Calculated properties

Hf$_2$Nb$_2$CN$_3$ in P$\bar{3}$m1, trigonal; HSE06; ΔE$_f$ -1.2 eV atom⁻¹
Ti$_2$NbIr$_9$ in P$\bar{3}$m1, trigonal; TPSS (remark: doubtful: it includes the strain energy of another functional's geometry); E$_{mix}$ (ref. TiIr$_3$ and NbIr$_3$, both Pm$\bar{3}$m) -8.191 meV/atom